Computed values

## wurtzite gallium mononitride [P6₃mc], In_Ga-Mn_Ga associate, charge +1, spin 3/2, about C1 symmetry, nucleus: Ga with 4 N at 1.93 to 2.01 Å, 3.18 Å from the atom with the most spin
DD-PBE0 on HSE06 geometries results
remark: the isotropic part lacks core polarization
gallium-69 contact hyperfine constant: 17.7 MHz
Ga-69 dipolar hyperfine constant A_dip (A∥ = A_iso + 2A_dip): 1.11 MHz

## β-gallium sesquioxide [C2/m], Mn_Ga, charge -1, spin 5/2, on the Ga site with 6 O at a mean 2.00 Å, about Cs symmetry, nucleus: Ga with 4 O at 1.80 to 1.87 Å, 3.37 Å from the atom with the most spin, mean of 2 alike
r2SCAN on HSE06 geometries results
remark: the isotropic part lacks core polarization; in a test radical the isotropic part was over 25% off the all-electron value
gallium-69 contact hyperfine constant: 12.8 MHz
Ga-69 dipolar hyperfine constant A_dip (A∥ = A_iso + 2A_dip): 0.48 MHz

## ZB gallium monoarsenide, S_As-V_Ga associate, charge -1, spin 1/2, about Cs symmetry, nucleus: Ga with 4 As at 2.44 to 2.47 Å, 2.44 Å from the atom with the most spin, mean of 2 alike
HSE06 results
remark: the isotropic part lacks core polarization
gallium-69 contact hyperfine constant: -35.1 MHz
Ga-69 dipolar hyperfine constant A_dip (A∥ = A_iso + 2A_dip): 1.95 MHz

## zinc-blende gallium monophosphide, Ga_P, charge -1, spin 1/2, about Cs symmetry, nucleus: Ga with 1 Ga at 2.36 Å and 3 P at 2.36 to 2.40 Å, 2.36 Å from the atom with the most spin, mean of 2 alike
r2SCAN on HSE06 geometries results
remark: the isotropic part lacks core polarization; in a test radical the isotropic part was over 25% off the all-electron value
gallium-69 contact hyperfine constant: 73.5 MHz
Ga-69 dipolar hyperfine constant A_dip (A∥ = A_iso + 2A_dip): 10.7 MHz